Simulation summary

## ordered Mg0.75Cd0.25Se in P-43m, #215
HSE06 results
theoretical band gap: 3.0 eV